{"formula": "interstitial O at the asymmetric 53° grain boundary (12 -10 -2 3)/(-4 -6 10 13) in hcp Ru", "case": "site ranked 153 of 161 from the most stable by a learned potential, 0.77 solute atoms per nm²", "xc": "r2SCAN meta-GGA", "shortest O-Ru distance [Å]": 1.95, "Bader charge of the O solute [e]": -1.05, "Voronoi volume of the O solute [Å³]": 9.1}